First-principles data

r2SCAN meta-GGA gives the (100) surface of LiBaN (space group P4₂/mmc, no. 131) an E_surf of 0.57 J/m².

r2SCAN meta-GGA gives the (21̄1̄6) surface of Li₈ThO₆ (space group R3̄, no. 148) an E_surf of 0.81 J/m².

DFT-LDA predicts that the (202̄1) surface of TaPd₃ (space group P6₃/mmc, no. 194) has an E_surf of 2.41 J/m².

r2SCAN meta-GGA predicts that the (011̄8) surface of In₂Te₂Se (space group R3̄m, no. 166) (remark: perhaps lowered by a distortion) has an E_surf of 0.07 J/m².